Calculated properties

barium magnesium fluoride in Cmc2₁, Cu replacing Mg, 1 in 4 by MS-PBEl → net spin magnetic moment per cell 1 Bohr magnetons, largest local spin magnetic moment μ_spin 0.783 Bohr magnetons
Na₅MoNO₄ in Cmcm, Ge replacing N, 1 in 4 by B3PW91 → net spin magnetic moment per cell 1 Bohr magnetons, largest local spin magnetic moment μ_spin 0.289 Bohr magnetons
MgMn2P2O8F2 in P-1, neutral O vacancy (site 4 of 4), 30-atom cell by r2SCAN+rVV10 → net spin magnetic moment per cell 0.000 Bohr magnetons, largest local spin magnetic moment μ_spin 3.558 Bohr magnetons
Ga₃BP₄ in P-4m2, Sn replacing Ga (site 2 of 2), 1 in 12 by mTASK (remark: doubtful: the moment doesn't fit the electron count, so bands are partly filled on this k-mesh) → net spin magnetic moment per cell 0.556 Bohr magnetons, largest local spin magnetic moment μ_spin 0.073 Bohr magnetons
Y₃AlO₆ in R-3, neutral missing Al atom (site 1 of 2), 40-atom cell by r2SCAN+D3(BJ)-ATM → net spin magnetic moment per cell 3 Bohr magnetons, largest local spin magnetic moment μ_spin 0.336 Bohr magnetons
Mg₂Cd₂Se₃Te in C2, Cu replacing Cd, 8.33% Cu by r2SCAN meta-GGA → net spin magnetic moment per cell 1 Bohr magnetons, largest local spin magnetic moment μ_spin 0.346 Bohr magnetons
SnSb₂Te₄ in R-3m, Ti replacing Sb, 1 in 8 by r2SCAN+rVV10 → net spin magnetic moment per cell 1 Bohr magnetons, largest local spin magnetic moment μ_spin 1.020 Bohr magnetons
MgSc2SnN4 in Pmm2, neutral Sc vacancy (site 2 of 2), 32-atom cell by DFT (PBEsol) (remark: doubtful: the moment doesn't fit the electron count, so bands are partly filled on this k-mesh) → net spin magnetic moment per cell 2.599 Bohr magnetons, largest local spin magnetic moment μ_spin 0.465 Bohr magnetons